{"formula": "substitutional Rh at a lattice site 4.0 Å below the stepped Mo(321) surface", "xc": "rev-vdW-DF2", "height of Rh above the clean surface's top atoms [Å]": -3.97, "displacement of Rh from the lattice site [Å]": 0.05, "distance from Rh to the nearest Mo [Å]": 2.71, "Bader charge of Rh [e]": -0.86, "largest displacement of a host atom [Å]": 0.07}